Task: estimate the r²SCAN+rVV10 result for a gallium dangling bond back-bonded to three nitrogen atoms near the interface of SiO2 on polar Al0.25Ga0.75N faces (0.6 Å into the Al0.25Ga0.75N from interface 1, the metal face, (0001), of Al0.25Ga0.75N against SiO2, total charge 0, reaction: among the atoms of Ga• + HF, a step that breaks F-H and forms Al-F and O-H) (remark: one path at one site in one model; a more direct path may be much lower; an end point may not be fully relaxed; a doubtful saddle; no saddle lies above both ends; more than one step, with one saddle converged; not checked against measurements).
Answer: saddle-point energy relative to the neutral dangling bond and HF at infinite separation -0.79 eV